DFT results

formula	system	theory	remark	integrated IR absorption intensity per cell, polarised along the surface normal [km/mol]
β-Si3N4(0001) with NH2 and NH coverages of 6.0 and 6.0 nm⁻²	band of the rock of NH2 bonded to Si (2 modes per cell) at the reacting site before the step N-H* + SiMe3Cl → N-SiMe3* + HCl, 1.5 nm² cell	r²SCAN+rVV10	not checked against measurements	3.7
α-cristobalite SiO2(101) surface with 4.9 single silanol groups per nm²	band of the antisymmetric C-H stretch of CH2 bonded to two C (one mode per cell) at the reacting site after the step Ru(chd)(CO)3 → Ru(chd)(CO)2* + CO (chd = 1,3-cyclohexadiene), 1.6 nm² cell	rev-vdW-DF2	not checked against measurements; the product may have lower forms	2.1